Compound, Symmetry, Case, Method, Remark, Result
Ag2CdGeTe4, I-4, "temperature: 300, grain: 20, mass of: Ag, mass: 63.5", "Boltzmann equation in r2SCAN+rVV10, with Ag's mass set to 63.5", -, "relative coherence contribution to the lattice thermal conductivity at room temperature (BTE, r2SCAN, one element's mass changed) 11.54 %; four-phonon contribution to the total scattering rate of heat-carrying phonons at room temperature with one element's mass modified (BTE, r2SCAN) 28.8 %; phonon MFP at 50% κ_L accumulation at room temperature from the r2SCAN BTE with the atomic mass of one element modified 21.2 nm; BTE-calculated LTC along the a axis at room temperature using r2SCAN with one element assigned a different mass 0.98 W/(m·K); κ_L along b at room temperature (r2SCAN, phonon BTE, modified mass for one element) 0.98 W/(m·K); lattice thermal conductivity along the c axis at room temperature (BTE, r2SCAN, one element's mass modified) 0.95 W/(m·K)"
Ba3Sr4O7, "R-3m, #166", -, HSE06, -, clamped-ion dielectric permittivity ε(∞) 3.53; wavenumber of the lowest optical phonon at the Γ point 39 cm-1; top of the phonon spectrum at Γ with the LO–TO correction applied 447 cm-1
Rb2TcBr6, "Fm-3m, #225", -, HSE06, -, calculated energy band gap 2.59 eV
Mn7F16, "C2/m, #12", temperature: 300, Boltzmann equation in r2SCAN, without scattering by electrons or spins, r2SCAN direction-averaged lattice thermal conductivity κ_L at room temperature 2.43 W/(m·K); minimum over directions of the lattice thermal conductivity κ_l at room temperature from r2SCAN Boltzmann transport 1.79 W/(m·K); highest-to-lowest directional ratio of lattice thermal conductivity κ_l at room temperature obtained by solving the BTE with r2SCAN force constants 1.61